Calculated properties

Sb2TeS2 (space group R3m), electrons | r2SCAN + SOC (remark: The undoped crystal's own electrons and holes change the coefficient by 10 μV/K or more up to 10¹⁸ per cm³ at 600 K and up to 10¹⁹ at 900 K, and the second set's often at heavier doping and lower temperature too. Those values, of which some even have their sign reversed, hang on the gap, and on giving electrons and holes the same relaxation time. r2SCAN usually makes a gap too narrow. HSE06 gives these bands a gap of 0.70 eV) | highest power factor over relaxation time (with a coefficient of at least 100 microvolt per K, 300 K): 3.7 ×10¹⁰ W/(m K² s) | highest power factor over relaxation time (with a coefficient of at least 100 microvolt per K, 600 K): 9.4 ×10¹⁰ W/(m K² s)
delta′-SrSiO3 (space group P21/c), electrons | HSE06 + SOC | highest power factor over relaxation time (300 K): 2.7 ×10¹⁰ W/(m K² s) | highest power factor over relaxation time (600 K): 7.7 ×10¹⁰ W/(m K² s) | highest power factor over relaxation time (900 K): 14 ×10¹⁰ W/(m K² s)
ordered Mg0.5Hg0.5Se (space group Cm), hole transport | HSE06 + SOC | highest power factor over relaxation time (300 K): 7.7 ×10¹⁰ W/(m K² s) | highest power factor over relaxation time (600 K): 22 ×10¹⁰ W/(m K² s) | highest power factor over relaxation time (900 K): 37 ×10¹⁰ W/(m K² s)
Ba5P4 (space group Cmce), free carriers (electrons) | HSE06 + SOC | highest power factor over relaxation time (300 K): 20 ×10¹⁰ W/(m K² s) | highest power factor over relaxation time (600 K): 25 ×10¹⁰ W/(m K² s) | highest power factor over relaxation time (900 K): 26 ×10¹⁰ W/(m K² s)
cubic double perovskite Ba2ScTaO6, free carriers (electrons) | r2SCAN + SOC | highest power factor over relaxation time (300 K): 17 ×10¹⁰ W/(m K² s) | highest power factor over relaxation time (600 K): 53 ×10¹⁰ W/(m K² s) | highest power factor over relaxation time (900 K): 91 ×10¹⁰ W/(m K² s)
In2TeO6 (space group P321), free carriers (electrons) | HSE06 + SOC | highest power factor over relaxation time (300 K): 2.1 ×10¹⁰ W/(m K² s) | highest power factor over relaxation time (600 K): 5.7 ×10¹⁰ W/(m K² s) | highest power factor over relaxation time (900 K): 10 ×10¹⁰ W/(m K² s)
Ba3CdTa2O9 (space group P-3m1), free carriers (electrons) | HSE06 + SOC | highest power factor over relaxation time (300 K): 8.5 ×10¹⁰ W/(m K² s) | highest power factor over relaxation time (600 K): 27 ×10¹⁰ W/(m K² s) | highest power factor over relaxation time (900 K): 45 ×10¹⁰ W/(m K² s)
GaSiO3 (space group P-31m), hole transport | HSE06 + SOC | highest power factor over relaxation time (with a coefficient of at least 100 microvolt per K, 300 K): 5.0 ×10¹⁰ W/(m K² s) | highest power factor over relaxation time (with a coefficient of at least 100 microvolt per K, 600 K): 27 ×10¹⁰ W/(m K² s)